Computed values

Crystal, Symmetry, Case, Theory, Remark, Result
CaCl2, R-3m, "sheet, 3 layers", rev-vdW-DF2, -, E_vac − E_VBM 8.1 eV
In3NPSb(11-20) slab, "P3m1, no. 156", 4.0-Å-thick slab, WC, doubtful: it includes the strain energy of another functional's geometry, E_surf 0.3 J/m^2
CoHfNiSi2, "C2/m, no. 12", -, r²SCAN, -, density of states within about 0.2 eV of the Fermi energy 0.619 states/eV per atom
AlAs3In2, "I-4m2, no. 119", "neutral interstitial In (In_i), 30-atom supercell", PBE, -, largest host-atom relaxation distance 2.556 angstrom
AlBN2, "Cm, no. 8", "neutral vacancy on the B sublattice (V_B) (site 1 of 3), 36-atom supercell", PBE+D3(BJ), -, mean radial displacement of the defect's first coordination shell (positive outward) 0.286 angstrom; largest host-atom relaxation distance 0.309 angstrom
InAl3AsSb3, R3m, "Hg substituting for In, 1 in 4", r²SCAN, -, substitutional energy 0.8 eV
HfTiS2Se2, Pm, -, PBEsol, -, density of states within about 0.4 eV of the Fermi energy 0.206 states/eV per atom
MgSnZn8O10, P-4, -, mBJ, -, conduction-band effective mass 0.57 m_e
TlBiSSe, C2/m, "(100) surface, 22.6 Å film", PBE, -, E_vac − E_VBM 4.2 eV
CuW(110) slab, "P4/mmm, no. 123", 7.5-Å-thick slab, PBE, -, density of states within about 0.2 eV of the Fermi energy 0.786 states/eV per atom
PdTe2(001) slab, "Pa-3, no. 205", 13.4-Å-thick slab, PET-OMat-S (machine-learned potential), -, E_surf 0.2 J/m^2
Cd3S2Se(11-20) slab, "P3m1, no. 156", 6.4-Å-thick slab, rev-vdW-DF2, -, calculated lowest direct bandgap 1.523 eV